Simulation summary

[r2SCAN+rVV10 with HSE06 band edges] orthorhombic CuHgSeBr [#51], Cu monovacancy (VCu) (remark: further charges may be stable): unpaired-spin count for q = 0 = 1, unpaired-spin count for q = -1 = 0.00
[r2SCAN with HSE06 band edges] marcasite-type osmium ditelluride, Te monovacancy (VTe), optimal growth conditions for forming the defect (remark: further charges may be stable): ΔH_f (E_F = E_VBM + E_g/2) = 4.12 eV